DFT results

SCAN run on BaCu2TiS4 (I222), at 4.5 GPa finished: hole effective mass (harmonic mean over directions) = 0.377 mₑ
r²SCAN run on HgSc4As4Se (R3m) (remark: doubtful) finished: hole effective mass (harmonic mean over directions) = 0.652 mₑ
BEEF-vdW run on LuMoN3 (Ama2) finished: hole effective mass (harmonic mean over directions) = 0.774 mₑ, median photon energy hν for optical transitions = 4.571 eV
r²SCAN run on GaAl4P2As3 (R3m), +5.4% shear strain between [11-20] and [0001] finished: hole effective mass (harmonic mean over directions) = 0.278 mₑ, strain energy = 8.510 meV per atom, shear component of the stress tensor = 2.308 GPa
HSE06+D3 run on TaNbI6Br2 (C2), -1.5% uniaxial strain along [010] (remark: doubtful) finished: hole effective mass (harmonic mean over directions) = 0.670 mₑ
GAM run on C8H9NOTe (P-1), at 1.5 GPa (remark: doubtful) finished: hole effective mass (harmonic mean over directions) = 3.219 mₑ
TASK run on hexagonal lanthanum oxide, +1.2% shear strain between [0001] and [1-100] (remark: doubtful) finished: hole effective mass (harmonic mean over directions) = 1.996 mₑ
r²SCAN run on CaAgTeF (P4/nmm) (remark: doubtful) finished: hole effective mass (harmonic mean over directions) = 0.503 mₑ
LDA run on CdGeTeO6 (P312) finished: hole effective mass (harmonic mean over directions) = 1.046 mₑ
HSE06 run on NaAg2AlF6 (Fm-3m) (remark: doubtful) finished: hole effective mass (harmonic mean over directions) = 3.545 mₑ
r²SCAN run on ferroelectric orthorhombic hafnium oxide, -1.5% uniaxial strain along [001] finished: hole effective mass (harmonic mean over directions) = 1.952 mₑ, strain energy = 2.773 meV per atom, uniaxial tensile stress (negative in compression) = -5.278 GPa
LDA run on Li6PO5I (F-43m), +3% biaxial strain in the (001) plane, other dimensions held (remark: doubtful) finished: hole effective mass (harmonic mean over directions) = 3.164 mₑ
PBEsol run on RbLiCuAs (P21/m), +2% biaxial strain in the (001) plane finished: hole effective mass (harmonic mean over directions) = 0.441 mₑ, strain energy = 2.883 meV per atom, mean in-plane stress σ∥ (positive = tensile) = 0.921 GPa
PBEsol run on Sr2LiO2I (R-3m) finished: hole effective mass (harmonic mean over directions) = 0.604 mₑ, G_Hill = 18.81 GPa, VRH Young's modulus = 49.97 GPa, elastic stiffness c11 = 86.05 GPa, elastic stiffness c12 = 36.03 GPa
r²SCAN run on Rb4ZnCdGeSn (Cm) finished: hole effective mass (harmonic mean over directions) = 1.130 mₑ
PBEsol run on Sr3TiSiO7 (I4mm) (remark: doubtful) finished: hole effective mass (harmonic mean over directions) = 5.243 mₑ
r²SCAN run on MgScNO (Pbcm), at 1.5 GPa (remark: doubtful) finished: hole effective mass (harmonic mean over directions) = 0.511 mₑ
r²SCAN run on Ga4AlAs5 (I-4), +0.5% biaxial strain in the (001) plane finished: hole effective mass (harmonic mean over directions) = 0.170 mₑ, strain energy = 0.383 meV per atom, mean in-plane stress σ∥ (positive = tensile) = 0.609 GPa
WC run on Tl2MnF4 (I4/mmm) finished: hole effective mass (harmonic mean over directions) = 1.157 mₑ, largest atomic spin magnetic moment = 4.550 μB
PBEsol run on SrCu2SiS4 (P-42c) finished: hole effective mass (harmonic mean over directions) = 1.347 mₑ
LAK run on Na2CdGeS4 (Pmn2_1) (remark: doubtful) finished: hole effective mass (harmonic mean over directions) = 1.634 mₑ
r²SCAN run on CaAuF5 (P-1) (remark: doubtful) finished: hole effective mass (harmonic mean over directions) = 4.007 mₑ
r2SCAN+rVV10 run on zinc cyanamide (R-3m) (remark: doubtful) finished: hole effective mass (harmonic mean over directions) = 0.874 mₑ
HSE06 run on Sr3In3Ge2TaO14 (P321) (remark: doubtful) finished: hole effective mass (harmonic mean over directions) = 5.393 mₑ
LDA run on SrZn2O3 (Immm) finished: hole effective mass (harmonic mean over directions) = 1.005 mₑ
LAK run on Cu2CdSiSe2Te2 (C2) finished: hole effective mass (harmonic mean over directions) = 0.268 mₑ
PBEsol run on BaTa2S6 (C2/m), +1% biaxial strain in the (100) plane finished: hole effective mass (harmonic mean over directions) = 0.485 mₑ, strain energy = 0.924 meV per atom, mean in-plane stress σ∥ (positive = tensile) = 0.709 GPa
rSCAN run on Sr2BiSbO6 (R-3) finished: hole effective mass (harmonic mean over directions) = 1.049 mₑ
r2SCAN+rVV10 run on C4H5ClN2O4 (P2_1/c), at 6 GPa (remark: doubtful) finished: hole effective mass (harmonic mean over directions) = 4.551 mₑ
HISS run on CsVCl6 (F-43m) (remark: doubtful) finished: hole effective mass (harmonic mean over directions) = 2.728 mₑ
PBEsol+D3(BJ) run on lutetium iodide (P6_3/m), +3.6% shear strain between [0001] and [11-20] finished: hole effective mass (harmonic mean over directions) = 0.457 mₑ
HLE17 run on HfZr2Pt4Sb4 (I-42m) finished: hole effective mass (harmonic mean over directions) = 0.557 mₑ